| crystal | space group | theory | result |
|---|---|---|---|
| Li3Cd | Pm-3m | MACE-MPA-0 (machine-learned potential) | Hill shear modulus 10.45 GPa; E_VRH 27.17 GPa; ν_VRH 0.300 |
| YNi3Rh2 | P6/mmm | SevenNet-l3i5 (machine-learned potential) | Hill shear modulus 59.12 GPa; E_VRH 157.7 GPa; stiffness matrix element C11 207.3 GPa; stiffness matrix element C12 113.4 GPa; stiffness matrix element C13 121.7 GPa; stiffness matrix element C33 324.6 GPa |
| CoNi2Cu | Pmm2 | SevenNet-0 (machine-learned potential) | Hill shear modulus 58.73 GPa; E_VRH 159.8 GPa; ν_VRH 0.360; polycrystalline longitudinal sound velocity 5.484 km s⁻¹; aggregate shear-wave velocity V_S 2.562 km s⁻¹; Debye temperature from elastic constants 384.6 K |
| W3Ti5Si6Ge2 | Pmm2 | PET-OMAD-S (machine-learned potential) | Hill shear modulus 62.74 GPa; E_VRH 167.1 GPa; ν_VRH 0.331 |